Computed values

At the ωB97M-V//ωB97X-D3(BJ) level, the reaction Si(O)HBr(g) + e⁻ → SiHBr⁺(g) + O(g) + 2e⁻ (remark: not checked against measurements) shows a thermochemical threshold energy at 0 K of 14.92 eV.
According to CCSD(T)//ωB97X-D3(BJ), dissociative electron attachment to gas-phase ZnCl2(PH3) giving ZnCl(PH3)⁻ (a weakly bound complex of fragments) + Cl (remark: not checked against measurements) has a thermochemical threshold energy at 0 K of 2.54 eV.
At the B2GP-PLYP-D3(BJ)//ωB97X-D3(BJ) level, the gas-phase dissociative electron attachment e⁻ + APTES → Si(OEt)3 + NH2CH2CH2CH2⁻ (parent molecule: (3-aminopropyl)triethoxysilane) (remark: not checked against measurements) shows a thermochemical threshold energy at 0 K of 3.84 eV.
According to ωB97M-V//ωB97X-D3(BJ), gas-phase dissociative attachment (e + HSCH2CH2SH → SH⁻ + CH2CH2SH) (parent molecule: 1,2-ethanedithiol) (remark: not checked against measurements) has a thermochemical threshold energy at 0 K of 0.88 eV.
At the CCSD(T)//ωB97X-D3(BJ) level, the gas-phase dissociative electron attachment e⁻ + CoOCl → CoCl + O⁻ (remark: not checked against measurements; some of this molecule's thresholds have a large triples correction; spin-contaminated) shows a thermochemical threshold energy at 0 K of 3.18 eV.
According to B2GP-PLYP-D3(BJ)//ωB97X-D3(BJ), the gas-phase ion-pair formation e⁻ + InMe(dmae) → InMe⁻ + dmae⁺ (rearranged) + e⁻ (dmae: 2-dimethylaminoethoxo) (remark: not checked against measurements) has a thermochemical threshold energy at 0 K of 7.12 eV.
At the B2GP-PLYP-D3(BJ)//ωB97X-D3(BJ) level, the gas-phase dissociative ionization e⁻ + InMe(vinyl) → In(vinyl) + CH3⁺ + 2 e⁻ (remark: not checked against measurements) shows a thermochemical threshold energy at 0 K of 10.74 eV.
According to ωB97M-V//ωB97X-D3(BJ), the gas-phase dissociative electron attachment e⁻ + Si(OH)(OEt) → Si(OH)⁻ + OEt (remark: not checked against measurements; a structure keeps a stray imaginary mode) has a thermochemical threshold energy at 0 K of 4.49 eV.
At the CCSD(T)//ωB97X-D3(BJ) level, the gas-phase ion-pair formation e⁻ + AlMe(SMe) → Al(SMe)⁺ + CH3⁻ + e⁻ (remark: not checked against measurements) shows a thermochemical threshold energy at 0 K of 9.93 eV.
At the r2SCAN-D4//ωB97X-D3(BJ) level, the Hf(OH)2⁻ + Cl dissociation channel of electron attachment to an isolated HfCl(OH)2 molecule (remark: not checked against measurements) shows a thermochemical threshold energy at 0 K of 5.17 eV.
At the CCSD(T)//ωB97X-D3(BJ) level, the gas-phase dissociative electron attachment e⁻ + Te(OH)(OiPr) → Te(OiPr)⁻ + OH (remark: not checked against measurements) shows a thermochemical threshold energy at 0 K of 1.01 eV.
At the B2GP-PLYP-D3(BJ)//ωB97X-D3(BJ) level, the gas-phase dissociative electron attachment e⁻ + HfEtCl3 → HfCl3⁻ + C2H5 (remark: not checked against measurements) shows a thermochemical threshold energy at 0 K of 1.86 eV.
At the r2SCAN-D4//ωB97X-D3(BJ) level, the fragmentation of an isolated TaCl4(NSi2H6) molecule into TaCl4⁻ and NSi2H6 upon electron attachment (remark: not checked against measurements; a ground state's spin is unsure) shows a thermochemical threshold energy at 0 K of 2.07 eV.
At the r2SCAN-D4//ωB97X-D3(BJ) level, the gas-phase dissociative ionization e⁻ + HfF(NMe2)2 → Hf(NMe2)2⁺ + F + 2 e⁻ (remark: not checked against measurements) shows a thermochemical threshold energy at 0 K of 12.57 eV.
According to PBE0-D3(BJ)//ωB97X-D3(BJ), the gas-phase dissociative ionization e⁻ + AlF3(NCMe) → AlF2(NCMe)⁺ + F + 2 e⁻ (NCMe: acetonitrile) (remark: not checked against measurements) has a thermochemical threshold energy at 0 K of 12.78 eV.
At the ωB97M-V//ωB97X-D3(BJ) level, the electron-induced loss of a singly charged bromine cation from gas-phase CHClBr2 leaving neutral CHClBr and 2 free electrons shows a thermochemical threshold energy at 0 K of 14.17 eV.
At the B2GP-PLYP-D3(BJ)//ωB97X-D3(BJ) level, the gas-phase dissociative electron attachment e⁻ + Sn(tBu)(NMe2)3 → Sn(tBu)(NMe2)2 + NMe2⁻ (remark: not checked against measurements) shows a thermochemical threshold energy at 0 K of 2.03 eV.
According to PBE0-D3(BJ)//ωB97X-D3(BJ), the electron-induced loss of a singly charged chlorine cation from gas-phase HfCl3(NiPr2) leaving neutral HfCl2(NiPr2) and 2 free electrons (remark: not checked against measurements) has a thermochemical threshold energy at 0 K of 18.31 eV.
At the B2GP-PLYP-D3(BJ)//ωB97X-D3(BJ) level, the reaction CHCl2Br(g) + e⁻ → CCl2Br⁺(g) + H(g) + 2e⁻ (remark: this method's mean absolute error is over its lab check's limit) shows a thermochemical threshold energy at 0 K of 11.77 eV.
According to PBE0-D3(BJ)//ωB97X-D3(BJ), the gas-phase ion-pair formation e⁻ + SbMe2(iPr) → SbMe(iPr)⁺ + CH3⁻ + e⁻ (remark: not checked against measurements) has a thermochemical threshold energy at 0 K of 9.75 eV.
According to ωB97M-V//ωB97X-D3(BJ), the gas-phase dissociative electron attachment e⁻ + TaMeCl4 → TaCl4 + CH3⁻ (remark: not checked against measurements) has a thermochemical threshold energy at 0 K of 2.23 eV.
At the B2GP-PLYP-D3(BJ)//ωB97X-D3(BJ) level, the gas-phase dissociative ionization e⁻ + POBr → PO⁺ + Br + 2 e⁻ (remark: not checked against measurements) shows a thermochemical threshold energy at 0 K of 11.39 eV.
According to PBE0-D3(BJ)//ωB97X-D3(BJ), the electron-attachment-induced cleavage of vapor-phase RhOCl into neutral RhCl and the atomic oxygen anion (remark: not checked against measurements) has a thermochemical threshold energy at 0 K of 2.36 eV.
According to CCSD(T)//ωB97X-D3(BJ), the electron-attachment-induced cleavage of vapor-phase WOCl3 into neutral WOCl2 and the atomic chlorine anion (remark: not checked against measurements; some of this molecule's thresholds have a large triples correction; a ground state's spin is unsure) has a thermochemical threshold energy at 0 K of 0.19 eV.
At the r2SCAN-D4//ωB97X-D3(BJ) level, the gas-phase ion-pair formation e⁻ + Si(NH2)(OMe)3 → Si(OMe)3⁺ + NH2⁻ + e⁻ (remark: not checked against measurements) shows a thermochemical threshold energy at 0 K of 10.30 eV.
At the r2SCAN-D4//ωB97X-D3(BJ) level, the reaction SFBr(g) + e⁻ → SBr⁺(g) + F⁻(g) + e⁻ (remark: not checked against measurements) shows a thermochemical threshold energy at 0 K of 9.36 eV.
According to PBE0-D3(BJ)//ωB97X-D3(BJ), the gas-phase dissociative ionization e⁻ + BBr3(OMe2) → BBr3⁺ + Me2O + 2 e⁻ (remark: not checked against measurements) has a thermochemical threshold energy at 0 K of 10.73 eV.
At the CCSD(T)//ωB97X-D3(BJ) level, the gas-phase dissociative ionization e⁻ + SiH2Cl2 → SiH2Cl + Cl⁺ + 2 e⁻ (remark: not checked against measurements) shows a thermochemical threshold energy at 0 K of 17.61 eV.
At the ωB97M-V//ωB97X-D3(BJ) level, the gas-phase ion-pair formation e⁻ + MnO(OH)2 → MnO(OH)⁺ + OH⁻ + e⁻ (remark: not checked against measurements; spin-contaminated) shows a thermochemical threshold energy at 0 K of 10.89 eV.
At the ωB97M-V//ωB97X-D3(BJ) level, the gas-phase dissociative ionization e⁻ + V(NEtMe) → V + NEtMe⁺ (rearranged) + 2 e⁻ (remark: not checked against measurements; a ground state's spin is unsure) shows a thermochemical threshold energy at 0 K of 7.94 eV.
According to ωB97M-V//ωB97X-D3(BJ), the gas-phase dissociative electron attachment e⁻ + HMe-amd → CH3NHC(CH3)NCH2 + H⁻ (parent molecule: N,N'-dimethylacetamidine) (remark: not checked against measurements) has a thermochemical threshold energy at 0 K of 2.89 eV.
According to PBE0-D3(BJ)//ωB97X-D3(BJ), the gas-phase dissociative electron attachment e⁻ + Hf(NMe2)3(OiPr) → Hf(NMe2)3⁻ + OiPr (remark: not checked against measurements) has a thermochemical threshold energy at 0 K of 5.06 eV.